DFT results

At the optB88-vdW//rev-vdW-DF2 level, the reaction SiHCl3* → SiHCl2* + Cl* on Si-terminated IrSi(011) (axes b < a < c) precovered with 7.6 Si per nm² (1.57 nm² cell) (remark: not checked against measurements; the surface itself rearranges; a pose with a barely broken bond is lower; an adsorbed state may be short-lived) shows a surface reaction energy ΔE, each adsorbate in its own cell of -1.02 eV.

At the RPBE//rev-vdW-DF2 level, the reaction Rh(EtCp)(cod)* → Rh(cod)* + (EtCp)* on Rh(100) (cod: 1,5-cyclooctadiene) (remark: an adsorbed state has a lower form, perhaps behind a barrier; only an estimate, as no saddle converged; the reactant is unbound in this method, so this means little) shows a barrier height from the adsorbed reactant to the transition state of 0.70 eV.

At the HSE06 level, a Si vacancy near the interface of HfO2/SiO2 on Si(001) (3.0 Å into the Si from interface 1, the upper (001) face of Si against SiO2, at a site bonded to 4 Si, Fermi level at the VBM of Si, against Si) (remark: one site in one model; a nearby site is lower; a lower state of another sort isn't counted; not checked against measurements) shows a formation energy of the defect with charge q = 0 of 4.21 eV and a formation energy of the defect with charge q = -1 of 4.83 eV.

According to RPBE, a single V adatom on Ni(111) (remark: functionals disagree on its spin) has a minimum adatom–Ni distance at the TS of the lowest-barrier hop of 2.21 Å, a height above the topmost atom of the clean surface at the saddle point of the lowest-barrier hop of 1.70 Å, a q$_{Bader}$(TS), lowest-barrier hop of 0.75 e and an unsigned Hirshfeld spin moment of the adatom in the transition state for the easiest hop of 2.31 μB.

According to r²SCAN + one-dimensional multiphonon theory with HSE06 coupling, oxygen-site fluorine (FO) in hexagonal lanthanum oxide (on the O site with 6 La neighbours at a mean 2.73 Å, net spin 0 μB at charge +1 and 1 μB at charge 0) (remark: from an extrapolated curve; other routes probably dominate; such values missed their lab check badly, and real capture can be far faster) has an electron capture cross section by direct multiphonon emission at room temperature for the defect in charge state +1 of 2.5e-16 cm².

According to HISS, interstitial O near the interface of Al2SiO5 on GaN(0001) (0.4 Å into the amorphous Al2SiO5 from interface 2, the N face, (000-1), of GaN against Al2SiO5, bonded to 1 H + 1 N at charge 0, bonded to 2 Al at charge -2, Fermi level at the VBM of GaN, against O2 molecules) (remark: one site in one model; includes a wider rearrangement of the stack; not checked against measurements) has a formation energy of the defect with charge q = -2 of 2.10 eV.

According to rev-vdW-DF2//r²SCAN+rVV10, the etch step (*N)SiF3 + H2O(g) → *NH + SiF3(OH)(g) (H2O breaking the last Si-N back bond; once the site has reacted with 2 HF; the site also has a dative bond to *NH2) on (10$\bar{1}$0) face of beta-Si$_{3}$N$_{4}$ carrying 4.5 NH$_{2}$ and 4.5 NH groups per square nanometer (1.32 nm² cell) (remark: r2SCAN+rVV10 missed its lab check on barriers; a higher saddle may lie on the way; the by-product is still bonded) has a transition-state energy relative to the adsorbed products of 1.20 eV and a maximum energy increase from any state to any later state along the reaction path, counting desorption of 1.00 eV.

At the HSE06 level, Rh on Si's site in Si2CN4 (Aea2) shows a ZPL (h⁺ capture at q = -2) of 3.69 eV, a Franck–Condon shift for hole capture at charge -2 of 0.92 eV, an emission maximum assuming radiative hole capture by a center of charge -2 of 2.77 eV and a FWHM at room temperature of the luminescence from hole capture by a centre of charge -2 of 0.70 eV.

At the PBEsol ΔSCF on r²SCAN geometries level, a Zr atom (bonded to 6 O at 2.04 to 2.26 Å and 1 F at 2.21 Å; bonded to the added F; 3.4 Å into the monoclinic ZrO2(010) from the electrode's outer plane) at interstitial F (2.1 Å into the monoclinic ZrO2(010) from the electrode's outer plane) in a stack of metal-insulator-metal stack of monoclinic (010) ZrO$_{2}$ with (001) TiN electrodes and an additional oxygen dose of 5.5 × 10¹⁴ atoms/cm² (remark: atoms' shifts narrowly missed their lab check; one small model of the interface; includes a wider rearrangement of the stack; a final state screened by an electron from the metal, up to 1 eV under the poorly screened one; the shift's zero is unsure by a few tenths of an eV) shows a zirconium 3d core-electron binding energy relative to its average between 3 and 5.5 Å from the metal in defect-free monoclinic ZrO$_{2}$(010) of -0.19 eV, an initial-state contribution to the Zr 3d core-level shift relative to the average line 3 to 5.5 Å from the metal in defect-free monoclinic ZrO$_{2}$(010) of -0.13 eV and a final-state term of ΔE$_{B}$(Zr 3d) relative to the mean E$_{B}$ at 3–5.5 Å from the metal in defect-free monoclinic ZrO$_{2}$(010) of -0.06 eV.

According to optB88-vdW//rev-vdW-DF2, CH$_{3}$OH* + O* → CH$_{3}$O* + OH* on Ru(0001) predosed to 9.8 O per nm² (1.02 nm² cell) (remark: the same calculation in rev-vdW-DF2 missed its lab check on clean surfaces' barriers) has a transition-state energy relative to the separately adsorbed reactants of 0.40 eV, an E$_{TS}$ − E(separately adsorbed products) of 0.10 eV and a ΔE$_{a}$,app (covered − clean), with gas-phase reference states of 0.45 eV.

According to HISS, the magnesium-magnesium pair (MgSi–MgSi) in 4H-silicon carbide (P6$_{3}$mc) (on the hexagonal site of Si and the quasi-cubic site of Si, net spin 5 μB at charge +1 and 4 μB at charge 0, in a metastable form at charge 0) (remark: the spin is unsure; such values missed their lab check) has a vertical transition energy for radiative electron capture, initial charge state +1 of 2.80 eV, a vertical absorption energy for exciting an electron from the defect at charge 0 to the conduction band of 3.58 eV, an E$_{em}$ for hole capture at q = 0 (vertical, if radiative) of 0.10 eV and a vertical absorption energy for exciting a valence band electron to the defect at charge +1 of 0.88 eV.

According to PBEsol, Cu/Nb(110), single adatom at a close-packed step (remark: the same calculation in r2SCAN+rVV10 missed its lab check on metal adatoms) has a ΔE$_{ads}$ at the bottom of the step, from the free atom (negative for exothermic adsorption) of -4.233 eV.